Calculated properties

chalcopyrite ZnGeP₂ in #122
functional: B3LYP
ΔHf: -0.30 eV per atom
lab value: formation enthalpy = -96.7 kJ/mol